Calculated properties

Calculations on an O atom (bonded to 1 In, 1 Ga and 2 Zn at 1.89 to 2.41 Å) in amorphous InGaZnO4 of low density (4.75 g/cm³) (defect-free, quenched sample 6) with DFT (r2SCAN) (remark: such values missed their lab check; a learned potential made the glass) yield a ¹⁷O quadrupolar coupling constant C_Q of -2.87 MHz and an EFG asymmetry parameter η of 0.32.